Simulation summary

L21 SmAu2In by DFT (r2SCAN) → ΔH_f -0.8 eV per atom
orthorhombic zirconium iridium carbide (Zr3IrC) (space group #63) by DFT (r2SCAN) → ΔH_f -0.8 eV per atom
monoclinic rubidium scandium iodide (RbScI4) (space group #15) by r2SCAN+rVV10 → ΔH_f -1.5 eV per atom
Ta3V3Sn2 (space group R32) by DFT (r2SCAN) → ΔH_f -0.1 eV per atom
tetragonal nickel aluminum chromium oxide (NiAlCrO4) (space group #76) by r2SCAN+U → ΔH_f -2.4 eV per atom
triclinic Sr11LaFe6Mo6O36 (space group #1) by r2SCAN+U → ΔH_f -2.6 eV per atom
Zr3GaC (space group Cmcm) by DFT (r2SCAN) → ΔH_f -0.8 eV per atom
monoclinic rubidium cobalt scandium chloride (RbCoScCl6) (space group #5) by r2SCAN+U+rVV10 → ΔH_f -1.9 eV per atom